We ran LAK on r2SCAN geometries on the O atom (of those within 4 Å) whose 1s level changes most at an O vacancy holding one H (charge -1; with two electrons trapped on metals) in a-InGaO (In:Ga = 3:1) (remark: such values missed their lab check; a learned potential made the glass; most sites may ionize in a larger cell; some sites aren't minima in HSE06; some sites include a lasting rearrangement of the glass; most sites are probably less stable than at charge +1) and found that its size of the quadrupole coupling C_Q of ¹⁷O (mean over the 3 sites where it's bonded to 3 In and 1 Ga) is 1.90 MHz.
When a hydroxyl's O at an O vacancy holding two H (charge +2) in a-InZnO (In:Zn = 2:1) is calculated with HSE06 on r2SCAN geometries (remark: such values missed their lab check; a learned potential made the glass; some sites include a lasting rearrangement of the glass), the size of the quadrupole coupling C_Q of ¹⁷O (mean over 8 sites) is 5.48 MHz, the size of the quadrupole coupling C_Q of ¹⁷O (lowest of 8 sites) is 3.31 MHz, the size of the quadrupole coupling C_Q of ¹⁷O (highest of 8 sites) is 6.32 MHz and the scatter (1σ) of the size of the quadrupole coupling C_Q of ¹⁷O (over 8 sites) is 1.12 MHz.
When the O atom (of those within 4 Å) whose 1s level changes most at an O vacancy holding one H (charge -1; with two electrons trapped on metals) in amorphous oxide with a metal composition of In:Ga:Zn = 3:1:1 is calculated with HSE06 on r2SCAN geometries (remark: such values missed their lab check; a learned potential made the glass; most sites may ionize in a larger cell; some sites aren't minima in HSE06; some sites include a lasting rearrangement of the glass; most sites are probably less stable than at charge +1), the size of the quadrupole coupling C_Q of ¹⁷O (mean over 30 sites) is 3.80 MHz, the size of the quadrupole coupling C_Q of ¹⁷O (lowest of 30 sites) is 1.35 MHz, the size of the quadrupole coupling C_Q of ¹⁷O (highest of 30 sites) is 5.75 MHz, the scatter (1σ) of the size of the quadrupole coupling C_Q of ¹⁷O (over 30 sites) is 1.31 MHz, the size of the quadrupole coupling C_Q of ¹⁷O (mean over the 3 sites where it's bonded to 2 In and 1 Ga) is 4.12 MHz and the size of the quadrupole coupling C_Q of ¹⁷O (mean over the 3 sites where it's bonded to 2 In and 1 Zn) is 5.46 MHz.
When the O atom (of those within 4 Å) whose 1s level changes most at interstitial H (charge -1) in amorphous oxide with a metal composition of In:Ga:Zn = 4:2:3 is calculated with HSE06 on r2SCAN geometries (remark: such values missed their lab check; a learned potential made the glass; some sites include a lasting rearrangement of the glass; most sites probably have a lower form), the size of the quadrupole coupling C_Q of ¹⁷O (mean over 24 sites) is 3.61 MHz, the size of the quadrupole coupling C_Q of ¹⁷O (lowest of 24 sites) is 1.36 MHz, the size of the quadrupole coupling C_Q of ¹⁷O (highest of 24 sites) is 5.91 MHz and the scatter (1σ) of the size of the quadrupole coupling C_Q of ¹⁷O (over 24 sites) is 1.36 MHz.
We ran r2SCAN meta-GGA on the O atom (of those within 4 Å) whose 1s level changes most at an O vacancy (charge 0) in amorphous oxide with a metal composition of In:Ga:Zn = 2:1:2 (remark: such values missed their lab check; a learned potential made the glass; some sites may ionize in a larger cell; some sites include a lasting rearrangement of the glass) and found that its size of the quadrupole coupling C_Q of ¹⁷O (mean over the 3 sites where it's bonded to 1 In and 2 Ga) is 4.77 MHz.
We ran HSE06 on r2SCAN geometries on the O atom (of those within 4 Å) whose 1s level changes most at interstitial H (charge -1) in Ga2O3 with an amorphous structure (remark: such values missed their lab check; a learned potential made the glass; some sites aren't minima in HSE06; some sites include a lasting rearrangement of the glass; most sites probably have a lower form) and found that its size of the quadrupole coupling C_Q of ¹⁷O (mean over 33 sites) is 4.85 MHz, its size of the quadrupole coupling C_Q of ¹⁷O (lowest of 33 sites) is 2.23 MHz, its size of the quadrupole coupling C_Q of ¹⁷O (highest of 33 sites) is 6.61 MHz and its scatter (1σ) of the size of the quadrupole coupling C_Q of ¹⁷O (over 33 sites) is 1.08 MHz.
When the O atom (of those within 4 Å) whose 1s level changes most at interstitial H (charge -1) in InGaZnO4 quenched into the amorphous state at 3 K ps⁻¹ is calculated with LAK on r2SCAN geometries (remark: such values missed their lab check; a learned potential made the glass; most sites include a lasting rearrangement of the glass; most sites probably have a lower form), the size of the quadrupole coupling C_Q of ¹⁷O (mean over the 5 sites where it's bonded to 1 In and 2 Ga) is 4.82 MHz.